Calculated properties

Within Stillinger-Weber (force field), Cd4ZnTe5 (space group Cm) (-0.5% biaxial strain in the (001) plane) is found to have a strain energy of 0.375 meV per atom and an average in-plane normal stress (+ tensile, − compressive) of -0.374 GPa.